Within SevenNet-l3i5+D3(BJ) (machine-learned potential), AcCsS<sub>2</sub> (P6<sub>3</sub>/mmc, No. 194) is found to have a polycrystalline shear modulus in the Voigt-Reuss-Hill approximation of 17.88 GPa, a VRH Young's modulus of 44.82 GPa, a second-order elastic constant C<sub>11</sub> of 51.58 GPa, a second-order elastic constant C<sub>12</sub> of 16.70 GPa, a second-order elastic constant C<sub>13</sub> of 19.86 GPa and a second-order elastic constant C<sub>33</sub> of 57.46 GPa.

Within PET-MAD-S 1.6 (machine-learned potential), HgMg<sub>3</sub>S<sub>4</sub> (P-43m, No. 215) is found to have a polycrystalline shear modulus in the Voigt-Reuss-Hill approximation of 18.92 GPa, a VRH Young's modulus of 51.14 GPa, a second-order elastic constant C<sub>11</sub> of 71.14 GPa, a second-order elastic constant C<sub>12</sub> of 50.49 GPa, a second-order elastic constant C<sub>44</sub> of 28.35 GPa and a Poisson's ratio (Voigt–Reuss–Hill average) of 0.351.

C<sub>2</sub>HfMo<sub>3</sub>N<sub>2</sub> (P-3m1, No. 164) was studied in MACE-MPA-0 (machine-learned potential), where its polycrystalline shear modulus in the Voigt-Reuss-Hill approximation equals 98.88 GPa, its VRH Young's modulus equals 268.4 GPa, its second-order elastic constant C<sub>11</sub> equals 459.4 GPa, its second-order elastic constant C<sub>12</sub> equals 205.4 GPa, its second-order elastic constant C<sub>13</sub> equals 237.2 GPa and its second-order elastic constant C<sub>33</sub> equals 571.2 GPa.

BeHgS<sub>2</sub> (Cm, No. 8) was studied in PET-OMat-S (machine-learned potential), where its polycrystalline shear modulus in the Voigt-Reuss-Hill approximation equals 32.20 GPa, its VRH Young's modulus equals 83.23 GPa, its Poisson's ratio (Voigt–Reuss–Hill average) equals 0.293, its longitudinal wave velocity of the polycrystalline aggregate equals 4.365 km s⁻¹, its transverse elastic wave velocity in the polycrystal equals 2.363 km s⁻¹ and its θ<sub>D</sub> from elastic constants equals 290.7 K.

CdLi<sub>2</sub>Sb<sub>2</sub>Zn (R3m, No. 160) was studied in DFT (LDA), where its polycrystalline shear modulus in the Voigt-Reuss-Hill approximation equals 26.95 GPa, its VRH Young's modulus equals 68.49 GPa, its second-order elastic constant C<sub>11</sub> equals 90.18 GPa, its second-order elastic constant C<sub>12</sub> equals 30.95 GPa and its second-order elastic constant C<sub>13</sub> equals 27.48 GPa.

Au<sub>2</sub>Nb<sub>3</sub>Ti<sub>3</sub> (R32, No. 155) was studied in PET-MAD-S 1.6 (machine-learned potential), where its polycrystalline shear modulus in the Voigt-Reuss-Hill approximation equals 64.27 GPa, its VRH Young's modulus equals 169.7 GPa, its second-order elastic constant C<sub>11</sub> equals 244.4 GPa, its second-order elastic constant C<sub>12</sub> equals 109.1 GPa, its second-order elastic constant C<sub>13</sub> equals 125.6 GPa and its second-order elastic constant C<sub>33</sub> equals 208.7 GPa.

Within DFT-PBEsol, MgZn4O5 (I4/m) is found to have a polycrystalline shear modulus in the Voigt-Reuss-Hill approximation of 77.58 GPa, a VRH Young's modulus of 203.6 GPa, a second-order elastic constant C<sub>11</sub> of 270.0 GPa, a second-order elastic constant C<sub>12</sub> of 130.7 GPa and a second-order elastic constant C<sub>13</sub> of 141.1 GPa.

CdHg<sub>2</sub>SeTe<sub>2</sub> (I-4m2, No. 119) was studied in PET-OMAD-S (machine-learned potential), where its polycrystalline shear modulus in the Voigt-Reuss-Hill approximation equals 13.29 GPa, its VRH Young's modulus equals 36.14 GPa, its second-order elastic constant C<sub>11</sub> equals 66.75 GPa, its second-order elastic constant C<sub>12</sub> equals 25.12 GPa, its second-order elastic constant C<sub>13</sub> equals 37.92 GPa and its second-order elastic constant C<sub>33</sub> equals 51.90 GPa.

Mg<sub>2</sub>S<sub>5</sub>SeZn<sub>4</sub> (P3m1, No. 156) was studied in MACE-MPA-0 (machine-learned potential), where its polycrystalline shear modulus in the Voigt-Reuss-Hill approximation equals 25.62 GPa, its VRH Young's modulus equals 67.50 GPa, its second-order elastic constant C<sub>11</sub> equals 98.82 GPa, its second-order elastic constant C<sub>12</sub> equals 48.14 GPa, its second-order elastic constant C<sub>13</sub> equals 37.16 GPa and its second-order elastic constant C<sub>33</sub> equals 112.5 GPa.

Within PET-OMAD-S (machine-learned potential), Be<sub>2</sub>CaN<sub>2</sub> (I4/mcm, No. 140) is found to have a polycrystalline shear modulus in the Voigt-Reuss-Hill approximation of 67.06 GPa, a VRH Young's modulus of 167.8 GPa, a second-order elastic constant C<sub>11</sub> of 284.8 GPa, a second-order elastic constant C<sub>12</sub> of 218.5 GPa, a second-order elastic constant C<sub>13</sub> of 29.46 GPa and a second-order elastic constant C<sub>33</sub> of 108.7 GPa.

Within PET-OMAD-S (machine-learned potential), C<sub>2</sub>HfTi (P4/mmm, No. 123) is found to have a polycrystalline shear modulus in the Voigt-Reuss-Hill approximation of 159.7 GPa, a VRH Young's modulus of 394.5 GPa, a second-order elastic constant C<sub>11</sub> of 456.1 GPa, a second-order elastic constant C<sub>12</sub> of 183.9 GPa, a second-order elastic constant C<sub>13</sub> of 105.0 GPa and a second-order elastic constant C<sub>33</sub> of 532.5 GPa.

Within PET-OMat-S (machine-learned potential), Ag<sub>5</sub>SbSn (P4/mmm, No. 123) (remark: doubtful: it relaxed to a cell whose proportions differ from the given one's by over 8%) is found to have a polycrystalline shear modulus in the Voigt-Reuss-Hill approximation of 13.93 GPa, a VRH Young's modulus of 39.09 GPa, a second-order elastic constant C<sub>11</sub> of 80.62 GPa, a second-order elastic constant C<sub>12</sub> of 53.33 GPa, a second-order elastic constant C<sub>13</sub> of 66.71 GPa and a second-order elastic constant C<sub>33</sub> of 80.69 GPa.

Ti4Cr4CN3 (I4mm) was studied in MACE-MPA-0 (machine-learned potential), where its polycrystalline shear modulus in the Voigt-Reuss-Hill approximation equals 143.7 GPa, its VRH Young's modulus equals 356.6 GPa, its ω<sub>max</sub>(Γ) of the simulation cell equals 567.2 cm-1, its mixing energy relative to TiCrN and TiCrC in the P4/nmm structure equals 9.454 meV atom⁻¹, its Poisson's ratio (Voigt–Reuss–Hill average) equals 0.241 and its longitudinal wave velocity of the polycrystalline aggregate equals 8.413 km s⁻¹.

MgSn2ZnTe4 (C2/m) was studied in PET-MAD-S 1.6 (machine-learned potential), where its polycrystalline shear modulus in the Voigt-Reuss-Hill approximation equals 18.65 GPa, its VRH Young's modulus equals 49.05 GPa, its Poisson's ratio (Voigt–Reuss–Hill average) equals 0.315, its longitudinal wave velocity of the polycrystalline aggregate equals 3.364 km s⁻¹, its transverse elastic wave velocity in the polycrystal equals 1.748 km s⁻¹ and its θ<sub>D</sub> from elastic constants equals 190.7 K.

Br<sub>6</sub>GaIn<sub>2</sub>Na (R-3, No. 148) was studied in PET-MAD-S 1.6 (machine-learned potential), where its polycrystalline shear modulus in the Voigt-Reuss-Hill approximation equals 5.48 GPa, its VRH Young's modulus equals 14.73 GPa, its second-order elastic constant C<sub>11</sub> equals 23.12 GPa, its second-order elastic constant C<sub>12</sub> equals 13.46 GPa, its second-order elastic constant C<sub>13</sub> equals 11.60 GPa and its second-order elastic constant C<sub>33</sub> equals 22.60 GPa.

Within PET-OMAD-S+D3(BJ) (machine-learned potential), S<sub>3</sub>SeSi<sub>2</sub> (C2, No. 5) is found to have a polycrystalline shear modulus in the Voigt-Reuss-Hill approximation of 20.50 GPa, a VRH Young's modulus of 50.08 GPa, an ω<sub>max</sub>(Γ) of the simulation cell of 540.1 cm-1, a mixing energy relative to SiS<sub>2</sub> and SiSe<sub>2</sub> in the I-42d structure of 5.955 meV atom⁻¹, a Poisson's ratio (Voigt–Reuss–Hill average) of 0.221 and a longitudinal wave velocity of the polycrystalline aggregate of 4.341 km s⁻¹.